r²SCAN+rVV10 run on ZrGeTe₃Se [No. 36] finished: atomic volume = 28.1 Å^3/atom
r²SCAN run on Sc6Zn2CN [Fm-3m] finished: atomic volume = 17.5 Å^3/atom
r²SCAN run on La-Pt-Zn compound LaPtZn₃ [No. 63] finished: atomic volume = 19.4 Å^3/atom
r²SCAN+U run on cobalt neptunium fluoride CoNpF₆ [No. 166] finished: atomic volume = 18.5 Å^3/atom